Simulation summary

DFT-r2SCAN gives LaPd2Si2 in I4/mmm, #139 an rms Fermi velocity of 0.66 ×10⁶ m/s, a ħω_ln of 15 meV, a coupling-weighted RMS phonon energy of 21 meV, an electron-phonon coupling constant λ times mean square phonon energy of 180 meV², a phonon energy at which the cumulative electron-phonon coupling λ(ω) reaches half its total of 13 meV and a phonon cutoff energy of 46 meV.